DFT results

We ran r2SCAN on melt-quenched amorphous Se0.55Sb0.36As0.09 (remark: a learned potential made the glass) and found that its low-frequency dielectric constant is 26.3. We ran HSE06 on melt-quenched amorphous Si0.92Ti0.08Ox (remark: a learned potential made the glass) and found that its calculated Eg including tail states is 5.17 eV. When melt-quenched amorphous Al0.71B0.22Zr0.07O1.53 is calculated with r2SCAN (remark: a learned potential made the glass), the low-frequency dielectric constant is 8.17. We ran r2SCAN+rVV10 on melt-quenched amorphous Se0.43Ge0.26S0.19Sb0.12 (remark: a learned potential made the glass) and found that its dens. is 4.221 g/cm^3, its E-modulus is 19.3 GPa, its ⟨CN⟩ is 2.67, its avg. bond length is 2.419 Å and its formation energy per atom is -0.215 eV/atom. We ran r2SCAN with HSE06's shift on melt-quenched amorphous Si0.81Al0.13B0.06O1.9 (remark: a learned potential made the glass) and found that its calculated Tauc gap is 7.38 eV and its refractive index at 633 nm is 1.470. We ran r2SCAN+D3 on amorphous Ge34Se66 (remark: a learned potential made the glass) and found that its formation energy per atom is -0.182 eV/atom. We ran HSE06 on melt-quenched amorphous magnesium silicon tantalum oxynitride (Si/(Mg+Si+Ta) = 0.37, Ta/(Mg+Si+Ta) = 0.09, N/(N+O) = 0.4) (remark: a learned potential made the glass) and found that its calculated Eg including tail states is 3.96 eV. When melt-quenched amorphous Y0.83Si0.17O1.58 is calculated with r2SCAN (remark: a learned potential made the glass), the low-frequency dielectric constant is 16.6.